Calculated properties

Formula	Space group	Method	Drude plasma frequency [eV]	r.m.s. Fermi speed [×10⁵ m/s]	Interconnect figure of merit ρλ [×10⁻¹⁶ Ω m²]	Minimum plasma frequency [eV]	Maximum Drude plasma frequency [eV]	ρ_0λ along the best axis [×10⁻¹⁶ Ω m²]
BaMg2InSn	P4/nmm	r²SCAN	3.74	7.16	30.1	1.19	4.51	21.3